| Crystal | Space group | Case | Method | Result |
|---|---|---|---|---|
| In5N2AsSb2 | Cm | (010) slab, 6.0 Å thin film | r2SCAN | ⟨d_NN⟩ 2.319 Å; separation of the film's two opposite outermost atomic planes 5.149 Å; shortest interatomic distance 2.078 Å |
| Al3PAs2 | C2 | (100) surface, 17.8 Å film | HSE06 | ⟨d_NN⟩ 2.391 Å; separation of the film's two opposite outermost atomic planes 16.38 Å; shortest interatomic distance 2.325 Å |
| TiV2 | - | (110) film, about 9 Å thick, with Hf for the outermost Ti | PBEsol | ⟨d_NN⟩ 2.463 Å; z_max − z_min of the atomic positions 6.818 Å; substituent–host NN distance in the slab 2.755 Å |
| Zn3CuSc3Si2 | P-62m | (10-10) slab, 16.6 Å thin film | r2SCAN | ⟨d_NN⟩ 2.573 Å; separation of the film's two opposite outermost atomic planes 15.60 Å; shortest interatomic distance 2.490 Å |
| α-cristobalite GeO2 | P4_12_12 | (001) slab, 7.2 Å thin film | r2SCAN | ⟨d_NN⟩ 1.710 Å; separation of the film's two opposite outermost atomic planes 6.353 Å; shortest interatomic distance 1.628 Å |
| Nb2WCN2 | P-6m2 | (11-20) surface, 8.8 Å film | r2SCAN | ⟨d_NN⟩ 2.123 Å; separation of the film's two opposite outermost atomic planes 7.303 Å; shortest interatomic distance 1.987 Å |
| Co2BaGe2 | I4/mmm | (100) slab, 4.0 Å thin film | PBEsol | ⟨d_NN⟩ 2.415 Å; separation of the film's two opposite outermost atomic planes 3.346 Å; shortest interatomic distance 2.244 Å |
| TlCdInBr6 | - | (11-20) film, about 10 Å thick, with I for the outermost Br | PBEsol | ⟨d_NN⟩ 2.730 Å; z_max − z_min of the atomic positions 10.99 Å; substituent–host NN distance in the slab 2.739 Å |
| Fe3Al2B2 | Cmmm | (100) surface, 7.2 Å film | PBEsol | ⟨d_NN⟩ 2.078 Å; separation of the film's two opposite outermost atomic planes 6.056 Å; shortest interatomic distance 1.729 Å |
| VMgO3 | Cmcm | (010) slab, 5.1 Å thin film | HSE06 | ⟨d_NN⟩ 1.808 Å; separation of the film's two opposite outermost atomic planes 4.629 Å; shortest interatomic distance 1.577 Å |
| ScHf2NiCu2Al3 | Amm2 | (010) surface, 11.1 Å film | r2SCAN | ⟨d_NN⟩ 2.514 Å; separation of the film's two opposite outermost atomic planes 9.763 Å; shortest interatomic distance 2.437 Å |
| Pb2K2Ge2O7 | P-3 | (10-10) slab, 15.0 Å thin film | HSE06 | ⟨d_NN⟩ 1.963 Å; separation of the film's two opposite outermost atomic planes 13.21 Å; shortest interatomic distance 1.685 Å |
| NbTa2 | P-3m1 | (10-10) slab, 4.0 Å thin film | r2SCAN | ⟨d_NN⟩ 2.614 Å; separation of the film's two opposite outermost atomic planes 2.366 Å; shortest interatomic distance 2.521 Å |
| K2NiF4-type ZnK2F4 | - | (001) slab, 13.0 Å thin film | HSE06 | ⟨d_NN⟩ 2.222 Å; separation of the film's two opposite outermost atomic planes 10.60 Å; shortest interatomic distance 2.007 Å |
| HfTi3Pd2 | P4mm | (110) surface, 6.6 Å film | r2SCAN | ⟨d_NN⟩ 2.656 Å; separation of the film's two opposite outermost atomic planes 4.568 Å; shortest interatomic distance 2.552 Å |
| GaNi2P | - | (010) slab, around 8 Å in thickness, indices relative to the ordered structure's axes, outermost P exchanged for As | PBEsol | ⟨d_NN⟩ 2.258 Å; z_max − z_min of the atomic positions 8.327 Å; substituent–host NN distance in the slab 2.347 Å |